LDA gives wurtzite InSb (under biaxial strain of -1% in the (0001) plane) an energy relative to the unstrained cell of 2.191 meV/atom and a mean in-plane stress, positive in tension of -1.024 GPa. SevenNet-l3i5 (machine-learned potential) predicts that Cd1 Mg3 S4 [P-43m] (under biaxial strain of -4.5% in the (111) plane) has an energy relative to the unstrained cell of 29.84 meV/atom and a mean in-plane stress, positive in tension of -4.705 GPa. PET-MAD-S 1.6 (machine-learned potential) gives PtAgCuAl [Pmmm] (+2% biaxial strain in the (001) plane, other dimensions held) an energy relative to the unstrained cell of 11.67 meV/atom and a mean in-plane stress, positive in tension of 6.176 GPa. SevenNet-0 (machine-learned potential) gives Ge4 Si3 Sn1 [R3m] (under biaxial strain of -2.4% in the (10-10) plane) an energy relative to the unstrained cell of 8.003 meV/atom and a mean in-plane stress, positive in tension of -2.297 GPa.